{"formula": "rutile titanium dioxide", "case": "technetium-on-titanium substitution, charge -1, spin 1, about D2h symmetry, nucleus: Ti with 6 O at 1.93 to 1.99 Å, 3.58 Å from the atom with the most spin, mean of 4 alike", "xc": "r2SCAN on HSE06 geometries", "remark": "hardly checked against measurements for such a metal; the orbital term is left out, and may be large; in a test radical the isotropic part was over 25% off the all-electron value", "axial ⁴⁷Ti hyperfine coupling b (A∥ = a + 2b) [MHz]": -0.29}
{"formula": "HZO", "sg": "Pc, #7", "case": "complex of an yttrium-on-hafnium substitution and a titanium-on-hafnium substitution, polar orthorhombic phase, Hf and Zr in alternate (001) planes, charge 0, spin 1/2, about C1 symmetry, nucleus: Ti with 7 O at 1.87 to 2.35 Å, part of the defect, 2.14 Å from the atom with the most spin", "xc": "DFT-HSE06", "remark": "transition-metal guests' couplings missed their lab check; a lower, rearranged state exists; the orbital term is left out, and may be large", "axial ⁴⁷Ti hyperfine coupling b (A∥ = a + 2b) [MHz]": -0.26}